Calculated properties

Cu(CH3N(CH2)CH2CH(CH3)O) adsorbed on Al/Cu-terminated θ-CuAl2(101); rev-vdW-DF2 (remark: the surface itself rearranges); copper–carbon bond length in the adsorbate: 2.03 Å; max. C-N bond length (adsorbate): 1.51 Å; longest C-C bond length in the adsorbate: 1.54 Å; carbon–oxygen bond length in the adsorbate: 1.44 Å